Co$_2$Mo, thin (001)-oriented layer, thickness ≈ 8 Å, indexed as {0001} in the underlying hexagonal cell, Ru substituted for the outermost Co / DFT-HSE06 / calculated energy gap: 0.00 eV